Compound; Symmetry; Case; Functional; Remark; Result
Ru4Ir; R-3m; -; PET-MAD-S 1.6 (machine-learned potential); -; V/N 14 Å3/atom
orthorhombic TiRh2; Pnma; -; r2SCAN-L; -; electronic density of states near the Fermi level (within about 0.4 eV) 0.602 states/eV per atom
monoclinic CsZnBr3; C2/m; (110)-oriented surface, film 7.7 angstroms in thickness; HSE06 hybrid DFT; -; conduction band minimum below the vacuum level 2.1 eV
tetragonal AgCuIn2Te4; I-42m; (100)-oriented surface, film 6.3 angstroms in thickness; DFT-LDA; -; ionization energy 4.9 eV
rhombohedral BaSrSbI; R3m; -; DFT-LDA; -; reciprocal of the direction-averaged inverse hole effective mass 0.475 m₀
IrNiGe2; Pmc21; (010) surface, 11.9 Å film; DFT (PBEsol); -; electronic density of states near the Fermi level (within about 0.2 eV) 0.348 states/eV per atom
monoclinic LaAlTa2O8; Cm; F_O (site 4 of 8), 12.5% F-doped; revPBE0; doubtful; "total spin moment ms of the cell 0.333 μB; largest local magnetic moment (spin contribution) 0.215 μB"
Y3Pd4Ga4; C2/m; neutral Pd vacancy (6-fold site), 33-atom cell; r2SCAN meta-GGA; -; "average outward breathing displacement of the defect's nearest neighbours -0.103 Å; maximum host-atom displacement Δr_max 0.189 Å"
tetragonal Sc3RuPd2; P4/mmm; -; MS0; -; electronic density of states near the Fermi level (within about 0.4 eV) 0.474 states/eV per atom
tetragonal Nb3B2; P4/mbm; Br_B, 1-in-12 replacement; r2SCAN+D3(BJ); -; electronic density of states near the Fermi level (within about 0.4 eV) 0.301 states/eV per atom
cubic TaMoFe4; F-43m; W_Mo, 1-in-4 replacement; mBEEF; doubtful: it includes the strain energy of another functional's geometry; substitution energy 0.1 eV
cubic MnCu2Ga; Fm-3m; (110)-oriented surface, film 4.1 angstroms in thickness; BEEF-vdW; -; E_vac − EF 4.6 eV
orthorhombic TaIrSi; Pnma; (001)-oriented surface, film 14.5 angstroms in thickness; DFT-LDA; doubtful: it includes the strain energy of another functional's geometry; surface energy σ 3.3 J m-2
rhombohedral LaY2Fe9; R-3m; neutral V_Y, simulation box of 36 atoms; r2SCAN meta-GGA; -; "electronic density of states near the Fermi level (within about 0.4 eV) 0.821 states/eV per atom; near-EF spin polarization -62.58 %; total spin moment ms of the cell 59.12 μB; largest local magnetic moment (spin contribution) 2.594 μB"
tetragonal MgLaPt; P4/nmm; Au_Pt, 1-in-8 replacement; r2SCAN meta-GGA; -; electronic density of states near the Fermi level (within about 0.4 eV) 0.672 states/eV per atom
B2 RhAl; -; Bi replacing Al, 1/16 substitution; r2SCAN meta-GGA; -; electronic density of states near the Fermi level (within about 0.4 eV) 0.470 states/eV per atom
tetragonal Rb2CuAuCl2Br4; I4/mmm; (100)-oriented surface, film 14.8 angstroms in thickness; HISS; doubtful: it includes the strain energy of another functional's geometry; surface energy σ 0.1 J m-2
rhombohedral Nb3V8Ru; R3m; Ta_Nb (next to 3 Nb, 1 Ru and 12 V), 11.1% Ta-doped; optB88-vdW; -; electronic density of states near the Fermi level (within about 0.4 eV) 0.965 states/eV per atom
triclinic Ba2MnCrP4O14; P1; -; DFT (PBEsol); -; magnetic moment per atom 0.4 Bohr magnetons per atom
rhombohedral AgNCO; R-3; In_Ag, 1-in-6 replacement; vdW-DF-cx; doubtful: it includes the strain energy of another functional's geometry; substitution energy 0.1 eV
hexagonal Zr2Br3Cl3; P-62m; neutral Zr_Br, 24-atom supercell, referenced to the pure elements; r2SCAN+D3(BJ)+SOC; -; E_f 5.5 eV
tetragonal TaCo8; I4/mmm; (101)-oriented surface, film 9.6 angstroms in thickness; EAM (force field); -; surface energy σ 2.2 J m-2
rhombohedral Ca4Ag2Ga; R-3m; (0001)-oriented surface, film 8.3 angstroms in thickness; r2SCAN meta-GGA; -; electronic density of states near the Fermi level (within about 0.2 eV) 0.622 states/eV per atom
orthorhombic Fe12Ga3Ge; Imm2; -; PET-OMat-S (machine-learned potential); -; V/N 12 Å3/atom
orthorhombic BaCaO2; Pnma; -; HSE06 hybrid DFT; -; V/N 18 Å3/atom
trigonal BaVRuO6; P312; -; HSE12; "not the ground state; doubtful"; CBM effective mass 1.36 m₀
monoclinic VCrCl4I2; C2/m; -; rVV10; not the ground state; V/N 28 Å3/atom
rhombohedral Mg3Y4Bi; R-3m; (11-20)-oriented surface, film 5.3 angstroms in thickness; HSE06 hybrid DFT; -; calculated E_gap 0.0 eV
monoclinic Zn3Ta2O8; C2/c; Sc_Zn (site 2 of 2), 1-in-6 replacement; v2-sregTM; -; "total spin moment ms of the cell 1 μB; largest local magnetic moment (spin contribution) 0.373 μB"
Ba2AgSbO6; I4/m; -; r2SCAN meta-GGA; -; calculated E_gap 1.0 eV
orthorhombic CuSn2; Pnma; -; PET-OMAD-S (machine-learned potential); -; E_form 0.0 eV atom⁻¹
orthorhombic V9Cu; Cmmm; (010)-oriented surface, film 7.9 angstroms in thickness; vdW-DF3-opt2; -; electronic density of states near the Fermi level (within about 0.2 eV) 1.344 states/eV per atom